Computed values

With MN15-L, we obtain for a $\mathrm{Nb_{Hf}}$ center (site 2 of 2) in ordered Hf$_{0.75}$Zr$_{0.25}$O$_{2}$ (space group I$\bar{4}$2m, no. 121) (site fraction 1/12) a net spin moment of the cell of 1 μB and a largest spin moment on one atom of 0.803 μB. With DFT (r2SCAN), we obtain for K$_{5}$SrNa$_{2}$Ag$_{4}$As$_{4}$ (space group P1, no. 1) (far configuration) a shortest distance between the two Sr atoms of 5.839 Å. With DFT (PBEsol), we obtain for TaV$_{2}$Ge$_{6}$ (space group C222, no. 21) a density of states within about 0.2 eV of the Fermi level of 0.534 states/eV per atom, a shear modulus (Hill average) of 113.0 GPa, a Young's modulus (Hill average) of 272.7 GPa, a Poisson's ratio (Hill average) of 0.206, a longitudinal speed of sound in a polycrystal of 5.841 km/s and a transverse speed of sound in a polycrystal of 3.553 km/s. Calculations on RbCo$_{3}$O$_{6}$(010) surface (space group C2/m, no. 12) (film thickness 8.4 Å) with hybrid DFT (HSE06) yield an electron affinity of 5.16 eV. Calculations on Rb$_{2}$TiF$_{5}$(010) surface (space group Immm, no. 71) (film thickness 9.5 Å) with hybrid DFT (HSE06) yield a net moment of 0.12 μB per atom. With OFR2, we obtain for ZrAuIn (space group P6$_{3}$/mmc, no. 194) a density of states within about 0.2 eV of the Fermi level of 0.357 states/eV per atom. With SevenNet-0 (machine-learned potential), we obtain for Ta$_{3}$WMo$_{2}$(101) surface (space group P4/mmm, no. 123) (film thickness 9.1 Å) a surface energy of 3.13 J/m². Calculations on Ti$_{4}$Ir$_{3}$ (space group R$\bar{3}$, no. 148) with r2SCAN+SOC (remark: doubtful: it includes the strain energy of another functional's geometry) yield an energy of formation of -0.85 eV per atom.